Computed values

a 4-atom Sn cluster on bare tetragonal W2N(001), of the β-Mo2N type, lowest heaped or upright form
functional: PBEsol
remark: the surface is metastable, as it has a lower form
d_min(Sn-Sn) in the cluster: 2.83 Å
shortest distance to a surface N atom: 2.45 Å
Σq_Bader over the cluster atoms: -0.05 e
sum of the Hirshfeld spin moments of the cluster atoms: 0.0 μ_B
binding energy of the cluster to the surface, relative to the free cluster in the same frozen geometry (positive if bound): 9.27 eV

aluminum (110) surface, bare before adsorption, with 1.1 × 10¹⁴ N atoms/cm² adsorbed, 0.90 nm² cell
functional: rev-vdW-DF2//r²SCAN+rVV10
remark: r2SCAN+rVV10 missed its lab check on level shifts
work function (WF): 4.22 eV
work function shift with respect to the unmodified surface: -0.04 eV

neutral Ni atom interacting with a neutral Cu atom in vacuum, lowest electronic state found, spin-unrestricted
functional: scalar-relativistic MP2
remark: unlike r2SCAN's
net number of unpaired spins at a separation of 0.9 Å: 5

clean Si(100)-p(2×2) surface with asymmetric dimers, surface Si atom (bonded to 3 Si, and to N of the adsorbate; 0.4 Å below the adsorbate-free surface's top heavy atom) beside intact adsorbed HNEt2, coverage 0.85 per nm²
functional: PBEsol ΔSCF on r²SCAN+rVV10 geometries
Si 2p3/2 core ionization energy (relative to the vacuum level of the surface with no adsorbate, calibrated using one experimental peak): 104.99 eV
binding energy offset of the silicon 2p3/2 photoemission peak from the substrate's own peak: 0.65 eV

CHCHCHCHCCHC on Rh(111)
functional: rev-vdW-DF2
Bader charge on the adsorbate (net): -0.69 e
Δφ on adsorption at 1.01 nm² per adsorbate: -0.94 eV
highest harmonic vibrational frequency of the adsorbate: 3066 cm⁻¹

TiP2 in Pnma, orthorhombic, r2SCAN structure, axes b < a < c
functional: PBEsol + Boltzmann transport with a constant relaxation time
remark: the same calculation in r2SCAN missed its lab check on Hall coefficients for a constant mean free path; so anisotropic that a polycrystal's value can lie far from the mean
weak-field ordinary Hall coefficient at 295 K with the magnetic field along the a axis: 4.86 ×10⁻¹⁰ m³/C
initial slope dρ_H/dB of the ordinary Hall resistivity for B ∥ b at 295 K (negative if electron-like): -19.0 ×10⁻¹⁰ m³/C
R_H (ordinary, B → 0, B ∥ c, T = 295 K, negative if electron-like): -5.05 ×10⁻¹⁰ m³/C
directionally averaged low-field Hall coefficient R_0 at T = 295 K: -6.39 ×10⁻¹⁰ m³/C

a 6-atom Mo cluster on monolayer WS2, lowest form found, unreacted with the surface
functional: r²SCAN+rVV10
remark: this method missed its lab check
binding energy per atom relative to isolated adatoms (positive = bound): 2.49 eV
E_f/atom, referenced to the bulk metal: 2.69 eV
E_bind per atom, free-atom reference (positive = stable): 3.30 eV
reaction energy for dissociation into adsorbed fragments of 4 and 2 atoms: 4.90 eV
reaction energy for dissociation into adsorbed fragments of 3 and 3 atoms: 5.95 eV

wurtzite AlN with 16.7% Mg and 16.7% Hf on the cation sublattice, stress-free, one quasi-random Al32Mg8Hf8N48 cell, uniform polarization reversal through the layered hexagonal structure
functional: r²SCAN+rVV10
remark: not checked against measurements
switching barrier E_b: 100.2 meV per formula unit
relative energy of the reversed state (initial state = 0, dopants not redistributed): -6.2 meV per formula unit
½ΔP on switching, c-axis component: 116.4 μC cm⁻²

gaseous CrCl3⁺, triplet, cation of: chromium trichloride
functional: ωB97X-D3(BJ)
Hirshfeld atomic charge of Cr: 0.75 e
lowest net atomic charge on Cl from Hirshfeld population analysis: 0.07 e
highest q_Hirshfeld among the Cl atoms: 0.12 e
Hirshfeld spin on Cr: 2.13
min. Hirshfeld spin on one Cl atom: -0.13
highest Hirshfeld spin population among the chlorine atoms: 0.00

hydroxylated (0001) surface of α-Al2O3 with a bridging OH density of 15.3 nm⁻², reaction O-H* + GaEt3 → O-GaEt2* + C2H6 (first ligand exchange), 1.37 nm² cell
functional: transition-state theory on r²SCAN+rVV10
remark: this method missed its lab check on barriers; a higher saddle may lie on the way; a lower path may exist
lg(k/s⁻¹), adsorbed state → TS, at 100 °C: -3.9
lg(k/s⁻¹), adsorbed state → TS, at 200 °C: -0.2
lg(k/s⁻¹), adsorbed state → TS, at 300 °C: 2.2
lg(k/s⁻¹), adsorbed state → TS, at 400 °C: 3.9

amorphous In2O3, In atom (bonded to 5 O at 2.05 to 2.24 Å), defect-free, quenched sample 1
functional: HSE06 on r²SCAN geometries
remark: such values missed their lab check, which had only other elements; a learned potential made the glass
¹¹⁵In NMR quadrupolar coupling parameter C_Q: -294 MHz

the aqueous cleavage of the Si-O bond of Si(OH)F2-OSiH3 (a cluster model of SiO2) by water (helped by H2PO4⁻), 3 further explicit waters, etchant at 1 mol/L, associative path
functional: ωB97M-V/SMD//B3LYP-D4
remark: this method missed its lab check
G(reactant complex) − G(separated reactants) at 25 °C: 5.8 kJ/mol
relative Gibbs energy of TS1 (Si-O formation, 25 °C, separated reactants taken as zero): 24.8 kJ/mol
G_rel of the 1st intermediate (adduct, T = 25 °C, referenced to separated reactants): 14.9 kJ/mol
ΔG(separated reactants → TS2) at 25 °C (H transfer): 15.3 kJ/mol
ΔG of the second intermediate vs. separated reactants (adduct, 25 °C): 7.6 kJ/mol
Int3 adduct free energy vs. free reactants (25 °C): 31.8 kJ/mol

gas-phase dissociation RuCpEt⁺ → RuEt⁺ (rearranged) + Cp
functional: ωB97M-V//ωB97X-D3(BJ)
remark: not checked against measurements
energy of dissociation at 0 K: 4.24 eV

wurtzite AlN with 16.7% Mg and 16.7% Ti on the cation sublattice, (0001) film at +3% biaxial strain, one quasi-random Al32Mg8Ti8N48 cell, single domain
functional: r²SCAN+rVV10
clamped-ion elastic stiffness constant c33: 348 GPa

the reaction Sc(N(CH3)2)* → Sc(CH3NCH2)* + H* on Al/Sc-terminated Al3Sc(111)
functional: r²SCAN+rVV10//rev-vdW-DF2
remark: this method puts whole depositions too far uphill
energy change of the surface reaction, each species adsorbed on its own: 0.04 eV

bare W(110), Hf atom (bonded to 4 N) of intact adsorbed Hf(NMe2)4, coverage 0.88 per nm²
functional: RPBE ΔSCF on r²SCAN+rVV10 geometries
remark: its lab check passed, but had no case like this; its calibration, in a metal, may not carry over; at best metastable, as a reacted form is lower; less sure for a transition metal in a compound
Hf 4f7/2 BE (vs. E_F, one-point calibration to experiment): 14.94 eV

rutile TiO2 in P42/mnm, Fe on Ti's site, charge +1, spin 3/2, about C2v symmetry, nucleus: Fe with 6 O at 1.77 to 2.04 Å, part of the defect and with the most spin
functional: PBEsol on HSE06 geometries
remark: this charge is never the stable one; the ground state is unsure
site spin magnetisation (Voronoi-cell integration): 2.231 electrons

aminated monoclinic HfO2(001), with 3.8 bridging NH2 and 3.8 bridging OH per nm², O atom (in ClMoO2; bonded to Mo, and to Hf of the surface) of the adsorbed product of the step N-H* + MoO2Cl2 → N-MoO2Cl* + HCl, coverage 0.95 per nm²
functional: PBEsol ΔSCF on r²SCAN+rVV10 geometries
remark: its lab check passed, but had no case like this; the surface is metastable, as it has a lower form; the product may have lower forms
O 1s core ionization energy (relative to the vacuum level of the surface with no adsorbate, calibrated using one experimental peak): 534.86 eV
binding energy offset of the oxygen 1s photoemission peak from the substrate's own peak: 0.05 eV

a-In-Ga-O (cation ratio In:Ga = 3:1), In atom (neighbours O at 2.12, 2.12, 2.18, 2.19 and 2.23 Å; nearest metal Ga at 3.30 Å; 5.07 Å from the defect) at an O vacancy (charge +1; the missing O was bonded to 4 In; nearest metals In at 2.0 Å, In at 2.2 Å, In at 2.3 Å, In at 3.0 Å and Ga at 3.2 Å)
functional: LAK on r²SCAN geometries
remark: a learned potential made the glass; it may ionize in a larger cell; this form is never the stable one in HSE06
integrated s spin density within the atom's PAW sphere: 0.004 electrons
p-electron spin moment of the atom within its PAW sphere: 0.000 electrons
d contribution to the atomic spin moment inside the PAW sphere: 0.000 electrons

amorphous InGaZnO4 (cooled at 3 K/ps), Zn atom (bonded to 4 O; 3.21 Å from the defect) at an O vacancy (charge 0; the missing O was bonded to 1 Ga and 2 Zn; nearest metals Zn at 1.5 Å, Ga at 1.7 Å, Zn at 1.9 Å, Zn at 3.2 Å and Zn at 3.5 Å)
functional: HSE06 on r²SCAN geometries
remark: such values missed their lab check; a learned potential made the glass
C_Q(⁶⁷Zn): -30.9 MHz

the reaction Ti(CH3)2* → Ti(CH2)(CH3)* + H* on Si-terminated TiSi(210) (axes b < c < a)
functional: RPBE//rev-vdW-DF2
E_a from the adsorbed reactant: 1.13 eV

reaction TiBr4(g) + 7/2 [AlCl3]2(g) + 13/2 H2(g) → Al3Ti(s) + 4 AlBrCl2(g) + 13 HCl(g)
functional: CCSD(T) with measured sublimation enthalpies and rev-vdW-DF2's formation energy of the solid
298 K reaction enthalpy: 16.76 eV

polar orthorhombic HfO2 (space group 29) with cation-site Mg at 3.12% and compensating O vacancies on 1.56% of the O sublattice, (111) film at +1% biaxial strain, one quasi-random Hf31MgO63 cell, lowest unconstrained path found for polarization reversal in 32 formula units
functional: HSE06 on r²SCAN+rVV10 geometries
remark: not checked against measurements
switching barrier E_b: 65.2 meV per formula unit

the reaction Ru(OH)* + H* → Ru* + H2O* on Ru(10-15)
functional: harmonic transition-state theory on RPBE//rev-vdW-DF2
remark: the saddle is only one stage's, and another may be higher; DFT didn't follow the whole path
common logarithm of the rate constant of the forward reaction in s⁻¹ per site, at 200 °C and unit coverages: 0.9
common logarithm of the rate constant of the forward reaction in s⁻¹ per site, at 300 °C and unit coverages: 3.1
common logarithm of the rate constant of the forward reaction in s⁻¹ per site, at 400 °C and unit coverages: 4.7
log10(k_rev/s⁻¹) at 300 °C, per site at unit coverages: 8.1